When trigonal NaSnGaF$_6$ in P312 is calculated with optB88-vdW (remark: doubtful: it includes the strain energy of another functional's geometry), the formation enthalpy is -2.72 eV atom⁻¹.
We ran vdW-DF-C09 on Mg3Rh2PdIn3 in P-62m (remark: doubtful: it includes the strain energy of another functional's geometry) and found that its formation enthalpy is -0.39 eV atom⁻¹.